Computed values

Task: estimate the r2SCAN on r2SCAN+rVV10 geometries result for an F atom (bonded to Hf of the surface; accepting an H bond from O) of reacted SiMe3F (split into C3H9Si (on O) and F (on Hf)) on OH-terminated m-HfO₂(1̄11) (terminal OH: 2.3 nm⁻², bridging OH: 2.3 nm⁻²) (coverage 0.76 per nm²) (remark: other products may be lower).
Answer: atoms-in-molecules (AIM) charge on F in the ground state -0.75 e, net Bader charge of the core-ionized fluorine atom, core-hole charge included 0.00 e and adsorbate's uptake of Bader electrons in response to core ionisation (overstates the charge transfer) 0.20